- rhombohedral Sn2Si3CGe4 (R3m): DFT (PBEsol) atomic volume 22 Å3/atom
- rhombohedral ZnGa2S4 (R3m): rev-vdW-DF2 atomic volume 20 Å3/atom
- trigonal MgZnO2 (P3m1), P3m1 ordering, 33% unlike pairs: rigid-ion Morse (force field) atomic volume 12 Å3/atom
- Ba2Zr2Se3Te3 (Amm2): DFT (PBE) atomic volume 33 Å3/atom
- LiCa2Ni7 (P-4m2): DFT (PBE) atomic volume 15 Å3/atom
- monoclinic MnFe2CoNi8 (C2/m), +2% axial strain in the [100] direction: MEAM (force field) atomic volume 11 Å3/atom
- tetragonal Ba2TiSnO6 (P4/mmm), +1.2% (001) biaxial strain: DFT (PBEsol) atomic volume 14 Å3/atom
- double perovskite Cs2NaInCl6: DFT-LDA atomic volume 27 Å3/atom